DFT (PBE) run on AlInO6Zn3 (space group No. 160), ε_biax = -2% in the (0001) plane finished: lattice constant a = 3.229 Å, lattice constant c = 42.59 Å, density = 5.621 g/cm³, mean distance to the nearest neighbour = 1.971 Å, shortest distance from O to its first shell of neighbours = 1.864 Å, longest distance from O to its first shell of neighbours = 2.189 Å
HSE06@PBE run on CaO6PbZr2 (space group No. 25) finished: calculated smallest direct gap = 4.685 eV
DFT (PBE) run on Ge2S3Sn (space group No. 71) (remark: without LO-TO splitting) finished: top optical phonon = 209 cm⁻¹
r2SCAN meta-GGA run on TaNbCN (space group Pmn21) finished: density of states within about 0.4 eV of the Fermi level = 0.488 states/eV per atom
DFT-LDA run on rutile nickel fluoride (space group No. 136), ε_biax = +1% in the (001) plane (remark: doubtful) finished: calculated band gap = 0.00 eV [experimental value: unstrained NiF2 (P42/mnm): band gap 9.0 eV]
r2SCAN meta-GGA run on TaWMoN3 (space group R3), +1.5% biaxial strain in the (0001) plane, other dimensions held (remark: without LO-TO splitting) finished: top optical phonon = 529 cm⁻¹
MACE-MPA-0 (machine-learned potential) run on Ge2HfO8Zr (space group No. 115) finished: volume = 10.9 Å³ per atom
DFT (PBE) run on La2O6SnSr (space group No. 155) finished: density = 5.291 g/cm³, mean distance to the nearest neighbour = 2.173 Å, lattice constant a = 6.229 Å, lattice constant c = 16.25 Å, mean distance from the La site to its 3 nearest neighbours = 2.302 Å